First-principles data

transition-state theory on ωB97M-V//r²SCAN+rVV10 predicts that tricarbonyl(trimethylenemethane)ruthenium adsorbed on a full inhibitor layer of benzotriazole (bound by benzotriazole + NH2* → C6H4N3* + NH3; 3.4 per nm²), less one molecule per cell, on a-Si3N4 with 4.3 NH2/nm² and 4.3 NH/nm² (1.16 nm² cell) (remark: not checked against measurements; one patch of a glass that a learned potential made; the slab has a lower form; with estimated vibrations) has an Arrhenius parameter E_a of molecular desorption at 250 °C of 0.71 eV, a log10 of the molecular desorption rate constant in s⁻¹ at 150 °C of 9.1, a log10 of the molecular desorption rate constant in s⁻¹ at 250 °C of 10.7 and a log10 of the molecular desorption rate constant in s⁻¹ at 350 °C of 11.8.
transition-state theory on ωB97M-V//r²SCAN+rVV10 predicts that ethanol adsorbed on amorphous SiO2 with 4.1 OH per nm² (1.45 nm² cell) (remark: not checked against measurements; one patch of a glass that a learned potential made; the slab has a lower form) has an Arrhenius parameter E_a of molecular desorption at 250 °C of 0.86 eV, a log10 of the molecular desorption rate constant in s⁻¹ at 150 °C of 6.7, a log10 of the molecular desorption rate constant in s⁻¹ at 250 °C of 8.7, a log10 of the molecular desorption rate constant in s⁻¹ at 350 °C of 10.0 and a log10 of the molecular desorption rate constant in s⁻¹ at 450 °C of 10.9.